DFT results

BaCuInF7 (space group C2/c), neutral Ba vacancy, Ba-rich by DFT-r2SCAN -> formation energy E_f 12.35 eV
Zr₄Co₂In₄Sn (space group P2/m, monoclinic), (001) facet, ZrIn termination above In by DFT-r2SCAN -> E_vac − EF 3.97 eV
Heusler Co₂TiSi, (110) facet, Co₂TiSi termination above Co₂TiSi by DFT-r2SCAN -> tensile surface stress τ averaged over in-plane directions 4.2 N/m
baddeleyite (ZrO₂), defect pair of an Y atom occupying a Zr lattice site and a Ca atom occupying a Zr lattice site by PBE0 (remark: the host may rearrange around Ca_Zr–Y_Zr(-1); the host may rearrange around Ca_Zr(0)) -> Eb (positive means attraction) for Ca_Zr× + Y_Zr′ -> (Ca_Zr–Y_Zr)′ 0.41 eV